First-principles data

| Compound | Space group | System | Functional | Remark | Result | measured |
|---|---|---|---|---|---|---|
| C6H6TlIO2 | P-1 | on the lattice of C6H6AlIO2 | HSE03 | - | theoretical smallest direct gap 3.714 eV; hole effective mass m$_h$* harmonically averaged over directions 2.607 m_0 | - |
| C$_6$Br$_6$ | P2$_1$/c | - | LDA | - | theoretical smallest direct gap 2.085 eV | - |
| monoclinic indium niobate | - | under biaxial strain of +2% in the (001) plane, other dimensions fixed | DD-RSH-CAM | - | theoretical smallest direct gap 5.823 eV | - |
| lithium uranate (Li$_2$UO$_4$) | Cmmm | - | HSE06 | - | theoretical smallest direct gap 4.038 eV | - |
| R-niobium pentoxide | C2/m | - | WC | - | theoretical smallest direct gap 2.986 eV | Nb2O5 (orthorhombic, Pbam): band gap 3.5 eV |
| BaCaPb | P4/nmm | - | rVV10 | doubtful: the gap is so narrow that the bands may be crossed or inverted | theoretical smallest direct gap 0.112 eV | - |
| Cs$_2$AuAs | Cmcm | at the lattice parameters of Cs$_2$AuSb | TASK | - | theoretical smallest direct gap 2.123 eV | - |
| orthorhombic beryllium silicon nitride | - | uniaxial [010] strain of -0.8% | HSE06@PBE | - | theoretical smallest direct gap 6.661 eV | - |